{"formula": "polar orthorhombic Pca2₁ Hf₀.₅Zr₀.₅O₂ with Mg on an Hf site paired with a vacant O site at the 180° domain wall on (010)", "case": "with the tetragonal pattern reversed and the polar layers in register, which is locally Pbca, cations ordered in planes that alternate along c, charge 0, defect at (0, 0, 0) and (0.25, -0.25, 0.25) of the non-polar parent's cell, 3-fold O site, one defect per 53 Å² of wall", "xc": "r²SCAN+rVV10", "shortest bond of Mg (at its best place at the wall) [Å]": 1.98, "Bader charge of Mg (at its best place at the wall) [e]": 1.77, "shortest bond of Mg (in its preferred domain) [Å]": 1.98, "Bader charge of Mg (in its preferred domain) [e]": 1.77}
{"formula": "Mg_Al–Hf_Al defect pair at the (11-20) 180° domain wall in wurtzite AlN", "case": "armchair IDB, q = 0, defect sites (0.333, 0.667, 0) and (-0.333, 0.333, -0.5) in the nonpolar reference cell, 1 complex per 107 Å² of boundary", "xc": "r²SCAN+rVV10", "shortest bond of Mg (at its best place at the wall) [Å]": 2.01, "Bader charge of Mg (at its best place at the wall) [e]": 1.70, "shortest bond of Hf (at its best place at the wall) [Å]": 2.01, "Bader charge of Hf (at its best place at the wall) [e]": 2.34, "shortest bond of Mg (in its preferred domain) [Å]": 2.01, "Bader charge of Mg (in its preferred domain) [e]": 1.69}